1. K3InH2F4 in C2/m: r²SCAN+rVV10 average volume per atom 17 A^3/atom